First-principles data

orthorhombic Ti2Pt8Si (space group Immm, orthorhombic) was studied in r²SCAN, where its imaginary part of the dielectric constant due to interband transitions at 0.5 eV equals 32, its imaginary part of the dielectric constant due to interband transitions at 0.75 eV equals 33, its imaginary part of the dielectric constant due to interband transitions at 1 eV equals 40, its imaginary part of the dielectric constant due to interband transitions at 1.25 eV equals 36, its imaginary part of the dielectric constant due to interband transitions at 1.5 eV equals 41 and its imaginary part of the dielectric constant due to interband transitions at 2 eV equals 31.

Within r2SCAN+U, Na4BaCu3F12 (space group Im-3) is found to have a Ba 5p PDOS per atom integrated over occupied states of 5.9, a VBM-referenced center of mass of the occupied Ba 5p partial DOS of -9.79 eV, a Cu 3d PDOS per atom integrated over occupied states of 9.1, a VBM-referenced center of mass of the occupied Cu 3d partial DOS of -2.37 eV, a F 2p PDOS per atom integrated over occupied states of 5.8 and a VBM-referenced center of mass of the occupied F 2p partial DOS of -2.04 eV.

Within r2SCAN+U, triclinic Ca2Mn2O7 (space group P-1, triclinic) is found to have an elastic tensor component C44 of 26.7 GPa, an elastic tensor component C55 of 50.0 GPa, an elastic tensor component C66 of 39.6 GPa, an elastic tensor component C14 of -4.0 GPa, an elastic tensor component C15 of -21.2 GPa and an elastic tensor component C16 of -26.4 GPa.

cubic K2CaNiF6 (space group Fm-3m, cubic) was studied in r2SCAN+U, where its avg. Bader vol. (K) equals 19.4 Å3, its avg. Bader vol. (Ca) equals 11.0 Å3, its avg. Bader vol. (Ni) equals 8.5 Å3 and its avg. Bader vol. (F) equals 15.0 Å3.

MnMo2O8 (space group P-1) was studied in r2SCAN+U+rVV10 shifted to the HSE06 gap, where its zero-frequency electronic refractive index equals 2.29, its electronic dielectric constant equals 5.23, its real part of the complex refractive index at 589 nm equals 2.39, its static electronic birefringence equals 0.278, its birefringence Δn at 589 nm equals 0.325 and its Abbe's number equals 16.

Within r²SCAN, cubic V6IrAl (space group Pm-3, cubic) is found to have a formation energy from the elements of -0.39 eV per atom.

Ti3V3Pt2 (space group R32) was studied in r²SCAN, where its relative change in magnetic moment per unit volumetric strain, (dM/M)/(dV/V) equals 8.48 and its bulk modulus under hydrostatic loading equals 181 GPa.

Within r²SCAN, Ba2AgTeO6 (space group I4/m) is found to have a bulk modulus B of 108 GPa.

La5Zn4Sn (space group P4/mmm) was studied in r²SCAN, where its magnetization equals 0.00 T and its spin polarization ratio at the Fermi level equals -3 %.

orthorhombic Ag3(NO3)2(N3) (space group Cmc21, orthorhombic) was studied in r²SCAN, where its mean atomic volume equals 12.8 Å³/atom.

cubic YScZnAl (space group F-43m, cubic) was studied in r²SCAN, where its imaginary part of the dielectric constant due to interband transitions at 3 eV equals 15 and its imaginary part of the dielectric constant due to interband transitions at 5 eV equals 6.3.

Within r2SCAN+rVV10 shifted to the HSE06 gap, monoclinic C8H6N2O3 (space group P21/c, monoclinic) is found to have an absorption threshold for vertical transitions at α = 1 μm⁻¹ of 2.85 eV, a calculated absorption threshold measured from the band-gap energy of 0.03 eV, an absorption threshold for vertical transitions at α = 10 μm⁻¹ of 3.13 eV, a direct-transition absorption coefficient α(589 nm) of 0.00 per μm and a photovoltaic efficiency limit of a 0.5 μm film from direct optical transitions of 5.8 %.

Within r2SCAN+rVV10, triclinic C18H28Cl4N4O10S2Zn (space group P-1, triclinic) is found to have a nearest-neighbour bond length d(Zn–O) of 2.05 angstrom.

tetragonal SrAgCoF6 (space group P42nm, tetragonal) was studied in r2SCAN+U, where its valence-band separation E_v1 − E_v2 within the VBM spin channel equals 0.00 eV.

Within r2SCAN + SOC, orthorhombic V4CoPt5 (space group Pmmm, orthorhombic) is found to have a Co orbital moment for magnetization along the b axis of 0.077 Bohr magnetons and a Co orbital magnetic moment (spin quantization axis along a) of 0.074 Bohr magnetons.

Within r2SCAN+rVV10, tetragonal SrScSb (space group P4/nmm, tetragonal) is found to have an avg. Bader vol. (Sr) of 22.1 Å3, an avg. Bader vol. (Sc) of 17.4 Å3 and an avg. Bader vol. (Sb) of 50.0 Å3.